Simulation summary

- SnPtRh (Pnma, #62), element: Sn: PBEsol, harmonic Sn RMS thermal displacement per Cartesian direction at 298 K from PBEsol 0.080 Å
- SnNb<sub>2</sub> (Pnma, #62), element: Sn: PBEsol, harmonic Sn RMS thermal displacement per Cartesian direction at 298 K from PBEsol 0.066 Å
- As$_{6}$Re$_{3}$Sn (I4/mmm), element: Sn: PBEsol, harmonic Sn RMS thermal displacement per Cartesian direction at 298 K from PBEsol 0.063 Å